DFT results

[DFT (r2SCAN)] α-MgH2 (space group P42/mnm): enthalpy of formation = -0.27 eV atom⁻¹ [lab value: formation enthalpy -75.3 kJ/mol (298.15 K)]
[DFT (r2SCAN)] pararammelsbergite (NiAs2): enthalpy of formation = -0.28 eV atom⁻¹
[r2SCAN+rVV10] BiRhTe(110) surface (space group P213, no. 198): specific surface energy = 1.17 J/m²
[DFT (PBEsol)] TiN/HfO2/SiO2 heterostructure (t_HfO2 = 2.75 nm, t_SiO2 = 0.4 nm) whose cap, oxygen and contact planes respectively contain 2 Sc, 3 vacant site(s) and 4 vacant site(s): work of separation = 7.83 J/m²